hybrid DFT (HSE06) gives BaCuP₂O₇ [P-1] a calculated smallest direct band-gap energy E_g,dir of 4.36 eV. DFT (r2SCAN) predicts that La₂Ru₂Sn₂N [C2/m] has an ε_1 at 633 nm of 6.5 and an imaginary dielectric function ε_2(633 nm) of 16. r2SCAN+rVV10 predicts that LaSb₂ [P2₁/c] has a cell volume per atom of 30.8 Å^3/atom. DFT (r2SCAN) gives MnFe [Imma] an ε_2^inter(3 eV) of 15 and an ε_2^inter(5 eV) of 8.0. r2SCAN shifted to the HSE06 gap with spin–orbit coupling gives Ba₂CaUO₆ [C2/m] a refractive index at 589 nm for light polarized along b of 1.97, a refractive index at 589 nm for light polarized almost perpendicular to the bc plane of 1.98 and a principal index of refraction at λ = 589 nm with vibration direction 8° from c of 1.99. r2SCAN with spin–orbit coupling gives CsRbSiTe₃ [C2/m] a valence-band spin splitting of 0.00 meV, a valence-band spin-splitting strength α_v of 0.00 eV Å, a spin splitting of the conduction band of 0.00 meV and a coefficient α of the linear-in-k spin splitting in the conduction band of 0.00 eV Å. DFT (r2SCAN) predicts that LaTaGe₃ [P6₃/mmc] has an unscreened Drude plasma energy of 3.43 eV, a smallest eigenvalue of the unscreened plasma frequency tensor of 3.27 eV, a lowest plasmon energy ħω_pl of 16.36 eV, a solar absorptance at zero transmittance of 48 %, a visible transmittance T_vis at a film thickness of 10 nm of 19 % and a hyperbolic window width of 0.00 eV. r2SCAN+rVV10 gives C24H32CuN8O4S2 [P-1] a magnetic moment per atom of 0.01 μB per atom. DFT (r2SCAN) gives BaAg2Zn [R3m] a Ba-5d N(E_F) per eV per Ba atom of 0.82, an Ag-4d N(E_F) per eV per Ag atom of 0.037 and a Zn-3d N(E_F) per eV per Zn atom of 0.005. r2SCAN+rVV10 predicts that LaYBi [I4/mmm] has a formation energy per atom of -0.84 eV per atom. r2SCAN+rVV10 predicts that SrBiGaS₄ [P2₁/m] has a b-axis electron effective mass of 0.47 m₀, an electron effective mass at 3° from c* of 0.78 m₀ and a m_e* at 3° from a of 2.8 m₀. DFT (r2SCAN) gives HoPtAl [Pnma] (remark: metallic, and in good metals electrons carry most of the heat) a carrier thermal conductivity at 300 K according to the Wiedemann–Franz law of 23 W/(m·K), a B/G ratio of 3.07, a longitudinal elastic wave velocity (v_l) of 4.02 km s⁻¹, a transverse sound velocity of 1.92 km s⁻¹, an average sound velocity of 2.16 km s⁻¹, a Debye characteristic temperature of 239 K and a minimum lattice thermal conductivity of 0.61 W/(m·K). DFT (r2SCAN) predicts that Ni₅CuSb₂ [I4/mmm] has an average QTAIM atomic volume of Ni of 11.6 Å^3, an average QTAIM atomic volume of Cu of 11.2 Å^3 and an average QTAIM atomic volume of Sb of 16.8 Å^3. DFT (r2SCAN) gives MgCrVS₄ [Imma] a single-crystal elastic constant C11 of 128 GPa, a single-crystal elastic constant C12 of 44.1 GPa, a single-crystal elastic constant C13 of 74.4 GPa, a single-crystal elastic constant C22 of 139 GPa, a single-crystal elastic constant C23 of 74.4 GPa and a single-crystal elastic constant C33 of 123 GPa. r2SCAN+U+rVV10 gives Tl2MnBr3Cl [Immm] a calculated bandgap energy of 3.55 eV. DFT (r2SCAN) predicts that SrAgScSe₃ [C2/m] has a V_zz(Ag) of -5.12 ×10²¹ V/m², an asymmetry parameter of the electric field gradient at Ag of 0.06, a V_zz(Sr) of 3.22 ×10²¹ V/m², an asymmetry parameter of the electric field gradient at Sr of 0.74, an absolute value of the nuclear quadrupole coupling constant of strontium of 23.7 MHz and a highest NQR transition frequency for Sr of 3.77 MHz.